DFT results

tetragonal Cr2SbO6 in P4_2/mnm by DFT-PBE -> net magnetization 0.56 Bohr magnetons per atom